Computed values

Na₂LiCuS₂ [P4/nmm] was studied in DFT (r2SCAN), where its heat of formation equals -1.08 eV per atom.
cryolite-type Na₃ScF₆ was studied in PET-MAD corrected by r²SCAN, where its absolute value of the relative volume change upon melting equals 10.7 % and its latent heat of melting per unit mass equals 296 kJ/kg.
Within DFT (PBE), CsCo₂S₂ [I4/mmm] is found to have a heat of formation of -0.61 eV per atom.
Within DFT (PBE), MoCrC2 [P-6m2] is found to have a volume per atom of 9.4 Å^3/atom.